formula	space group	case	method	strain energy E$_s$ [meV/atom]	uniaxial stress (+ tensile, − compressive) [GPa]
ScK$_2$CsP$_2$O$_8$	P$\bar{3}$m1	+2.4% [11$\bar{2}$0] uniaxial strain, lateral dimensions fixed	DFT-PBEsol	4.038	3.609
Al$_6$P$_3$AsSb$_2$	P3m1	uniaxially strained by -0.5% along [0001]	mBEEF	0.279	-0.736